Calculations on RuCr<sub>3</sub>Nb<sub>2</sub> [R-3m] with PBEsol+DMFT yield a largest lasting moment of a d shell in the paramagnet of 0.360 μB, a largest instantaneous moment of a d shell of 2.031 μB and a mass enhancement of the quasiparticles of 1.271. Calculations on Nb<sub>2</sub>CS<sub>2</sub> [R-3m] (under uniaxial strain of +0.8% in the [11-20] direction) with PBEsol+DMFT yield a largest lasting moment of a d shell in the paramagnet of 0.055 μB, a largest instantaneous moment of a d shell of 1.662 μB and a mass enhancement of the quasiparticles of 1.046. Calculations on NiCu4S5 [I-4] with PBEsol+DMFT yield a largest lasting moment of a d shell in the paramagnet of 0.215 μB, a largest instantaneous moment of a d shell of 1.174 μB and a mass enhancement of the quasiparticles of 1.150. With PBEsol+DMFT, we obtain for Pd<sub>6</sub>ReMg [I4mm] a largest lasting moment of a d shell in the paramagnet of 0.022 μB, a largest instantaneous moment of a d shell of 0.779 μB and a mass enhancement of the quasiparticles of 1.023. Calculations on W<sub>6</sub>TaNb<sub>2</sub> [C2/m] with PBEsol+DMFT yield a largest lasting moment of a d shell in the paramagnet of 0.000 μB, a largest instantaneous moment of a d shell of 1.701 μB and a mass enhancement of the quasiparticles of 1.020. With PBEsol+DMFT, we obtain for TaFeLaBaO<sub>6</sub> [I-4] (under uniaxial strain of -0.8% in the [100] direction) a largest lasting moment of a d shell in the paramagnet of 3.810 μB and a largest instantaneous moment of a d shell of 3.840 μB. Calculations on FeCa<sub>2</sub>O<sub>3</sub>Br [P4/nmm] with PBEsol+DMFT (remark: not the ground state) yield a largest lasting moment of a d shell in the paramagnet of 4.612 μB and a largest instantaneous moment of a d shell of 4.647 μB. Calculations on CoErC [P4<sub>2</sub>/mmc] with PBEsol+DMFT yield a largest lasting moment of a d shell in the paramagnet of 0.590 μB, a largest instantaneous moment of a d shell of 1.528 μB and a mass enhancement of the quasiparticles of 2.112. Calculations on Pd6CoAl2 [Fmmm] (+1% biaxial strain in the (001) plane) with PBEsol+DMFT yield a largest lasting moment of a d shell in the paramagnet of 1.852 μB and a largest instantaneous moment of a d shell of 1.960 μB. With PBEsol+DMFT, we obtain for Co<sub>3</sub>FeB<sub>4</sub> [Pm] (under uniaxial strain of -0.75% in the [010] direction) a largest lasting moment of a d shell in the paramagnet of 0.568 μB, a largest instantaneous moment of a d shell of 1.767 μB and a mass enhancement of the quasiparticles of 1.625. Calculations on CoAg [P4/nmm] with PBEsol+DMFT yield a largest lasting moment of a d shell in the paramagnet of 1.101 μB, a largest instantaneous moment of a d shell of 1.692 μB and a mass enhancement of the quasiparticles of 3.557. With PBEsol+DMFT, we obtain for Pt<sub>3</sub>RuZr<sub>2</sub>Si<sub>4</sub> [P-4m2] (pressure: 5 GPa) a largest lasting moment of a d shell in the paramagnet of 0.031 μB, a largest instantaneous moment of a d shell of 1.408 μB and a mass enhancement of the quasiparticles of 1.011. Calculations on V<sub>3</sub>As<sub>2</sub> [P4/m] with PBEsol+DMFT yield a largest lasting moment of a d shell in the paramagnet of 1.151 μB, a largest instantaneous moment of a d shell of 2.173 μB and a mass enhancement of the quasiparticles of 1.757. With PBEsol+DMFT, we obtain for AgPd<sub>2</sub>Sb [P4/mmm] a largest lasting moment of a d shell in the paramagnet of 0.009 μB, a largest instantaneous moment of a d shell of 0.636 μB and a mass enhancement of the quasiparticles of 1.016. With PBEsol+DMFT, we obtain for RhLiCs<sub>2</sub>F<sub>6</sub> [P-3m1] (under uniaxial strain of -2% in the [11-20] direction) a largest lasting moment of a d shell in the paramagnet of 0.040 μB and a largest instantaneous moment of a d shell of 0.807 μB. With PBEsol+DMFT, we obtain for Pd<sub>9</sub>Fe<sub>7</sub> [I4/mmm] ((110) in-plane biaxial strain of -0.5%) (remark: not the ground state) a largest lasting moment of a d shell in the paramagnet of 2.833 μB and a largest instantaneous moment of a d shell of 2.967 μB. With PBEsol+DMFT, we obtain for ZrHf4Co [P4/mmm] (-2.4% uniaxial strain along [001]) a largest lasting moment of a d shell in the paramagnet of 0.382 μB, a largest instantaneous moment of a d shell of 1.466 μB and a mass enhancement of the quasiparticles of 1.149. With PBEsol+DMFT, we obtain for Bi<sub>2</sub>TiHf<sub>3</sub>As<sub>2</sub> [P-3m1] (P-3m1 ordered phase, 50% dissimilar pairs) a largest lasting moment of a d shell in the paramagnet of 0.123 μB, a largest instantaneous moment of a d shell of 1.663 μB and a mass enhancement of the quasiparticles of 1.080. Calculations on ZrV<sub>4</sub>S<sub>10</sub> [P-3m1] ((0001) in-plane biaxial strain of -3%, no out-of-plane cell relaxation) with PBEsol+DMFT yield a largest lasting moment of a d shell in the paramagnet of 0.485 μB, a largest instantaneous moment of a d shell of 1.851 μB and a mass enhancement of the quasiparticles of 1.452. With PBEsol+DMFT, we obtain for Pd<sub>4</sub>Co<sub>4</sub>Mn [I4/mmm] a largest lasting moment of a d shell in the paramagnet of 3.894 μB and a largest instantaneous moment of a d shell of 3.995 μB. With PBEsol+DMFT, we obtain for Mn6S4SeTe [Cm] (+1.5% uniaxial strain along [001], other dimensions held) (remark: not the ground state) a largest lasting moment of a d shell in the paramagnet of 4.829 μB and a largest instantaneous moment of a d shell of 4.846 μB. Calculations on GaMnGe [P4/nmm] ((001) in-plane biaxial strain of -1%) with PBEsol+DMFT yield a largest lasting moment of a d shell in the paramagnet of 1.861 μB and a largest instantaneous moment of a d shell of 2.534 μB. Calculations on Ag<sub>5</sub>Co<sub>6</sub>Nb [Cmmm] with PBEsol+DMFT yield a largest lasting moment of a d shell in the paramagnet of 1.027 μB, a largest instantaneous moment of a d shell of 1.763 μB and a mass enhancement of the quasiparticles of 3.155. With PBEsol+DMFT, we obtain for InPdF<sub>6</sub> [P-1] a largest lasting moment of a d shell in the paramagnet of 0.892 μB and a largest instantaneous moment of a d shell of 1.152 μB. Calculations on Al<sub>5</sub>Co<sub>2</sub>Hf [I4/mmm] with PBEsol+DMFT yield a largest lasting moment of a d shell in the paramagnet of 0.151 μB, a largest instantaneous moment of a d shell of 1.316 μB and a mass enhancement of the quasiparticles of 1.234. Calculations on NiBaSe<sub>2</sub>O<sub>8</sub> [R-3] with PBEsol+DMFT yield a largest lasting moment of a d shell in the paramagnet of 1.866 μB and a largest instantaneous moment of a d shell of 1.905 μB. With PBEsol+DMFT, we obtain for W2MoCrN4 [P-62m] a largest lasting moment of a d shell in the paramagnet of 0.908 μB, a largest instantaneous moment of a d shell of 2.130 μB and a mass enhancement of the quasiparticles of 1.456. Calculations on RuCo3Ag [R3m] with PBEsol+DMFT yield a largest lasting moment of a d shell in the paramagnet of 1.255 μB, a largest instantaneous moment of a d shell of 1.768 μB and a mass enhancement of the quasiparticles of 2.811. With PBEsol+DMFT, we obtain for Hf3TiO2 [C2/m] (on the lattice of Hf3ZrO2) a largest lasting moment of a d shell in the paramagnet of 0.115 μB, a largest instantaneous moment of a d shell of 1.532 μB and a mass enhancement of the quasiparticles of 1.089. Calculations on Al<sub>3</sub>NiFe<sub>2</sub> [P4/mmm] with PBEsol+DMFT yield a largest lasting moment of a d shell in the paramagnet of 0.462 μB, a largest instantaneous moment of a d shell of 1.681 μB and a mass enhancement of the quasiparticles of 1.580. With PBEsol+DMFT, we obtain for RhCrF<sub>6</sub> [P-31c] (same cell size and shape as CuRhF<sub>6</sub>) a largest lasting moment of a d shell in the paramagnet of 2.940 μB and a largest instantaneous moment of a d shell of 3.027 μB. With PBEsol+DMFT, we obtain for Ni<sub>2</sub>Te<sub>3</sub> [R-3] a largest lasting moment of a d shell in the paramagnet of 0.092 μB, a largest instantaneous moment of a d shell of 1.005 μB and a mass enhancement of the quasiparticles of 1.215.